| Crystal | Case | Theory | Remark | Result |
|---|---|---|---|---|
| the reaction SiH4* → SiH3* + H* on Si-terminated NbSi2(10-12) precovered with 7.8 CH3O per nm² | 1.53 nm² cell | harmonic transition-state theory on r²SCAN+rVV10//rev-vdW-DF2 | the same calculation in rev-vdW-DF2 missed its lab check on clean surfaces' barriers; the surface itself rearranges; an adsorbed state may be short-lived; it may split as it lands; the layer rearranges into a higher form than its reference, and a lower one may exist; no saddle was found on the path | log10 of the forward rate coefficient in s⁻¹ at 200 °C 4.1; log10 of the forward rate coefficient in s⁻¹ at 300 °C 5.1; log10 of the forward rate coefficient in s⁻¹ at 400 °C 5.8 |
| ring-opening reaction of cyclo[C(CH2C)CHCHCHCH]* to adsorbed CHCHCHCHCCH2C over Ir(100) | - | harmonic transition-state theory on r²SCAN+rVV10//rev-vdW-DF2 | the same calculation in rev-vdW-DF2 missed its lab check on barriers | log10 of the forward rate coefficient in s⁻¹ at 200 °C 1.9; log10 of the forward rate coefficient in s⁻¹ at 300 °C 3.9; log10 of the forward rate coefficient in s⁻¹ at 400 °C 5.2; log10 of the reverse rate coefficient in s⁻¹ at 300 °C 4.5 |
| elementary step *SiIN(C(CH3)(NCH(CH3)2))(CH(CH3)2) → *iPr-amd + *SiI on CoSi2(110) (Co/Si-terminated) | iPr-amd: N,N'-diisopropylacetamidinate | harmonic transition-state theory on rev-vdW-DF2 | this method missed its lab check on barriers; no saddle, as the path falls straight to the products | log10 of the forward rate coefficient in s⁻¹ at 200 °C 9.3; log10 of the forward rate coefficient in s⁻¹ at 300 °C 9.8; log10 of the forward rate coefficient in s⁻¹ at 400 °C 10.1; log10(k_rev/s⁻¹) at 300 °C, per site at unit coverages 3.2 |
| the reaction Ti(cyclo[CCHCHCHCH])Cl3* → TiCl3* + cyclo[CCHCHCHCH]* on Si-terminated C49-TiSi2(021) (axes a < c < b) | - | harmonic transition-state theory on rev-vdW-DF2 | this method missed its lab check on barriers; the saddle has no imaginary mode on a rigid slab; a much lower path may exist; DFT didn't follow the whole path | log10 of the forward rate coefficient in s⁻¹ at 200 °C 0.7; log10 of the forward rate coefficient in s⁻¹ at 300 °C 2.9; log10 of the forward rate coefficient in s⁻¹ at 400 °C 4.4 |
| reaction Ti(N(CH3)2)2Cl2* → Ti(N(CH3)2)Cl2* + N(CH3)2* on Al-terminated Al3Ti(110) precovered with 2.9 CH3CH(CH2)CH3 per nm² | slab area 1.4 × 10⁻¹⁴ cm² per cell | harmonic transition-state theory on rev-vdW-DF2 | this method missed its lab check on clean surfaces' barriers; the layer rearranges into a higher form than its reference, and a lower one may exist; the search may have missed a lower arrangement of the layer; may be too fast, as any rise to the separated fragments isn't counted | log10 of the forward rate coefficient in s⁻¹ at 200 °C 6.0; log10 of the forward rate coefficient in s⁻¹ at 300 °C 7.3; log10 of the forward rate coefficient in s⁻¹ at 400 °C 8.3; log10 of the reactive sticking probability at 300 °C, assuming no blocking by the layer -6.9 |
| *CH3CH2I → *C2H5 + *I on Rh(111) predosed with fluorine to 9.9 atoms nm⁻² | slab area 1.01 × 10⁻¹⁴ cm² per cell | harmonic transition-state theory on RPBE//rev-vdW-DF2 | - | log10 of the forward rate coefficient in s⁻¹ at 200 °C 6.3; log10 of the forward rate coefficient in s⁻¹ at 300 °C 7.5; log10 of the forward rate coefficient in s⁻¹ at 400 °C 8.3; log10(k_rev/s⁻¹) at 300 °C, per site at unit coverages 10.2 |
| reaction Ti(cyclo[CCHCHCHCH])(Cp)* → Ti(Cp)* + cyclo[CCHCHCHCH]* on Si-terminated TiSi(210) (axes b < c < a) | - | harmonic transition-state theory on rev-vdW-DF2 | this method missed its lab check on barriers; an adsorbate's ring lies on the surface, and has nearly left its metal | log10 of the forward rate coefficient in s⁻¹ at 200 °C 8.2; log10 of the forward rate coefficient in s⁻¹ at 300 °C 9.0; log10 of the forward rate coefficient in s⁻¹ at 400 °C 9.5 |
| the reaction CH3NH* → CH3* + NH* on Al-terminated NiAl(100) | - | harmonic transition-state theory on r²SCAN+rVV10//rev-vdW-DF2 | the same calculation in rev-vdW-DF2 missed its lab check on barriers | log10 of the forward rate coefficient in s⁻¹ at 200 °C -9.3; log10 of the forward rate coefficient in s⁻¹ at 300 °C -5.2; log10 of the forward rate coefficient in s⁻¹ at 400 °C -2.3; log10(k_rev/s⁻¹) at 300 °C, per site at unit coverages -10.4 |
| the reaction MoI4* → MoI3* + I* on Si-terminated Mo3Si(110) precovered with 7.4 CH3 per nm² | 1.35 nm² cell | harmonic transition-state theory on optB88-vdW//rev-vdW-DF2 | the same calculation in rev-vdW-DF2 missed its lab check on clean surfaces' barriers; the layer has a lower arrangement that the search missed; the layer rearranges into a higher form than its reference, and a lower one may exist; only an estimate, as no saddle converged; may be too fast, as any rise to the separated fragments isn't counted | log10 of the forward rate coefficient in s⁻¹ at 200 °C 4.4; log10 of the forward rate coefficient in s⁻¹ at 300 °C 5.7; log10 of the forward rate coefficient in s⁻¹ at 400 °C 6.7 |
| reaction NiCp(NO)* → Ni(Cp)* + NO* on Al-terminated Ni2Al3(10-11) | - | harmonic transition-state theory on optB88-vdW//rev-vdW-DF2 | the same calculation in rev-vdW-DF2 missed its lab check on barriers; it probably has a faster way to split; only an estimate, as no saddle converged; further bonds break past the saddle | log10 of the forward rate coefficient in s⁻¹ at 200 °C 9.0; log10 of the forward rate coefficient in s⁻¹ at 300 °C 9.7; log10 of the forward rate coefficient in s⁻¹ at 400 °C 10.1; log10(k_rev/s⁻¹) at 300 °C, per site at unit coverages -10.8; log10 of the reaction probability per incident gas molecule at 300 °C 0.0 |
| fragmentation of surface-bound MoN(PF3)3 into surface-bound MoN(PF3)2 and PF3 on the (001) face of beta-Mo2N terminated by molybdenum and nitrogen | - | harmonic transition-state theory on rev-vdW-DF2 | this method missed its lab check on barriers; the program warned about an electronic state | log10 of the forward rate coefficient in s⁻¹ at 200 °C 6.6; log10 of the forward rate coefficient in s⁻¹ at 300 °C 7.9; log10 of the forward rate coefficient in s⁻¹ at 400 °C 8.8 |
| dissociation of adsorbed CH2CCHCCH to adsorbed CH2CCHC and CH on Sc/Si-terminated ScSi(010) (c < a < b setting) | - | harmonic transition-state theory on optB88-vdW//rev-vdW-DF2 | the same calculation in rev-vdW-DF2 missed its lab check on barriers | log10 of the forward rate coefficient in s⁻¹ at 200 °C 2.0; log10 of the forward rate coefficient in s⁻¹ at 300 °C 3.9; log10 of the forward rate coefficient in s⁻¹ at 400 °C 5.3; log10(k_rev/s⁻¹) at 300 °C, per site at unit coverages 6.1; log10 of the reaction probability per incident gas molecule at 300 °C 0.0 |
| Mo((CH3)3CN)2(N(CH3)2)2* → Mo((CH3)3CN)2(N(CH3)2)* + N(CH3)2* on Mo(321) with 5.4 CH3/nm² preadsorbed | slab area 1.67 × 10⁻¹⁴ cm² per cell | harmonic transition-state theory on RPBE//rev-vdW-DF2 | the layer rearranges into a higher form than its reference, and a lower one may exist; an adsorbed state may be short-lived; the barrier may be far too high, as the path may not begin at the reactant's lowest pose; the saddle has no imaginary mode on a rigid slab; the search may have missed a lower arrangement of the layer; may be too fast, as any rise to the separated fragments isn't counted; the reactant is unbound in this method, so this means little | log10 of the forward rate coefficient in s⁻¹ at 200 °C 0.0; log10 of the forward rate coefficient in s⁻¹ at 300 °C 2.2; log10 of the forward rate coefficient in s⁻¹ at 400 °C 3.7 |
| the reaction Al(CH3CH(CH2)CH3)2(EtCp)* → Al(CH3CH(CH2)CH3)(EtCp)* + CH3CH(CH2)CH3* on Al/Ru-terminated RuAl(110) | - | harmonic transition-state theory on r²SCAN+rVV10//rev-vdW-DF2 | the same calculation in rev-vdW-DF2 missed its lab check on barriers; an adsorbate's ring lies on the surface, and has nearly left its metal; the slab's lower magnetic state isn't used | log10 of the forward rate coefficient in s⁻¹ at 200 °C 9.2; log10 of the forward rate coefficient in s⁻¹ at 300 °C 10.0; log10 of the forward rate coefficient in s⁻¹ at 400 °C 10.5; log10(k_rev/s⁻¹) at 300 °C, per site at unit coverages 7.0 |
| the reaction Hf(N(CH3)2)3(NH)* → Hf(HN(CH3)2)(N(CH3)2)2N* on Hf/N-terminated HfN(100) | - | harmonic transition-state theory on RPBE//rev-vdW-DF2 | - | log10 of the forward rate coefficient in s⁻¹ at 200 °C -6.4; log10 of the forward rate coefficient in s⁻¹ at 300 °C -3.2; log10 of the forward rate coefficient in s⁻¹ at 400 °C -1.0; log10 of the reverse rate coefficient in s⁻¹ at 300 °C 5.4 |
| reaction Zr(MeCp)2* → Zr(MeCp)* + (MeCp)* on Al-terminated D023-ZrAl3(110) | - | harmonic transition-state theory on rev-vdW-DF2 | this method missed its lab check on barriers | log10 of the forward rate coefficient in s⁻¹ at 200 °C 4.9; log10 of the forward rate coefficient in s⁻¹ at 300 °C 6.3; log10 of the forward rate coefficient in s⁻¹ at 400 °C 7.3; log10(k_rev/s⁻¹) at 300 °C, per site at unit coverages 1.9 |
| reaction SiH2SiH2* → 2 SiH2* on Si-terminated ZrSi2(021) (axes c < a < b) | - | harmonic transition-state theory on rev-vdW-DF2 | this method missed its lab check on barriers; a much lower path may exist | log10 of the forward rate coefficient in s⁻¹ at 200 °C -3.4; log10 of the forward rate coefficient in s⁻¹ at 300 °C -0.5; log10 of the forward rate coefficient in s⁻¹ at 400 °C 1.5; log10(k_rev/s⁻¹) at 300 °C, per site at unit coverages 1.8 |
| reaction SiH3CH3* → SiH2CH3* + H* on Ni/Si-terminated NiSi(111) precovered with 1.9 (EtCp) per nm² | slab area 1.54 × 10⁻¹⁴ cm² per cell | harmonic transition-state theory on rev-vdW-DF2 | this method missed its lab check on clean surfaces' barriers; no saddle was found on the path | log10 of the forward rate coefficient in s⁻¹ at 200 °C 12.9; log10 of the forward rate coefficient in s⁻¹ at 300 °C 13.0; log10 of the forward rate coefficient in s⁻¹ at 400 °C 13.1; log10(k_rev/s⁻¹) at 300 °C, per site at unit coverages 2.8 |
| reaction HI* + O* → OH* + I* on Al/Cu-terminated θ-CuAl2(101) | - | harmonic transition-state theory on r²SCAN+rVV10//rev-vdW-DF2 | the same calculation in rev-vdW-DF2 missed its lab check on barriers | 200 °C forward rate constant per site at unit coverages, log10(k/s⁻¹) 11.1; 300 °C forward rate constant per site at unit coverages, log10(k/s⁻¹) 11.2; 400 °C forward rate constant per site at unit coverages, log10(k/s⁻¹) 11.3; log10(k_rev/s⁻¹) at 300 °C, per site at unit coverages 1.3 |
| reaction Ru(CH2CHCHCH2)(PhEt)* → Ru(CH2CHCHCH)(PhEt)* + H* on Ru(10-15) precovered with 11.8 H per nm² | 1.69 nm² cell, PhEt: ethylbenzene | harmonic transition-state theory on optB88-vdW//rev-vdW-DF2 | the same calculation in rev-vdW-DF2 missed its lab check on clean surfaces' barriers; an adsorbate's ring lies on the surface, and has nearly left its metal; the barrier may be too low, as DFT didn't follow the whole path; may be too fast, as any rise to the separated fragments isn't counted | log10 of the forward rate coefficient in s⁻¹ at 200 °C 6.2; log10 of the forward rate coefficient in s⁻¹ at 300 °C 7.4; log10 of the forward rate coefficient in s⁻¹ at 400 °C 8.2 |
| the reaction SiHCl3* → SiHCl2* + Cl* on Si-terminated PtSi(011) (axes b < a < c) precovered with 5.1 F per nm² | 1.58 nm² cell | harmonic transition-state theory on RPBE//rev-vdW-DF2 | the reactant is unbound in this method, so this means little | log10 of the forward rate coefficient in s⁻¹ at 200 °C -15.5; log10 of the forward rate coefficient in s⁻¹ at 300 °C -10.8; log10 of the forward rate coefficient in s⁻¹ at 400 °C -7.4 |
| SiClN(CH3)2* → N(CH3)2* + SiCl* on HfSi(210) (Si-term., b < c < a) | - | harmonic transition-state theory on RPBE//rev-vdW-DF2 | - | log10 of the forward rate coefficient in s⁻¹ at 200 °C 3.9; log10 of the forward rate coefficient in s⁻¹ at 300 °C 5.6; log10 of the forward rate coefficient in s⁻¹ at 400 °C 6.8; log10(k_rev/s⁻¹) at 300 °C, per site at unit coverages 7.5 |
| Si3H8* dissociation to SiH3SiHSiH3* + H* on the Ti5Si3(0001) surface exposing both Si and Ti | - | harmonic transition-state theory on optB88-vdW//rev-vdW-DF2 | the same calculation in rev-vdW-DF2 missed its lab check on barriers; the program warned about an electronic state; it probably has a faster way to split | log10 of the forward rate coefficient in s⁻¹ at 200 °C 10.5; log10 of the forward rate coefficient in s⁻¹ at 300 °C 11.0; log10 of the forward rate coefficient in s⁻¹ at 400 °C 11.3; log10(k_rev/s⁻¹) at 300 °C, per site at unit coverages -2.0; log10 of the reaction probability per incident gas molecule at 300 °C 0.0 |
| reaction TaBr5* → TaBr4* + Br* on Si-terminated TaSi2(10-12) precovered with 3.9 N(CH3)2 per nm² | slab area 1.53 × 10⁻¹⁴ cm² per cell | harmonic transition-state theory on optB88-vdW//rev-vdW-DF2 | the same calculation in rev-vdW-DF2 missed its lab check on clean surfaces' barriers; it may split as it lands; the surface itself rearranges; may be too fast, as any rise to the separated fragments isn't counted | log10 of the forward rate coefficient in s⁻¹ at 200 °C 5.8; log10 of the forward rate coefficient in s⁻¹ at 300 °C 7.1; log10 of the forward rate coefficient in s⁻¹ at 400 °C 7.9 |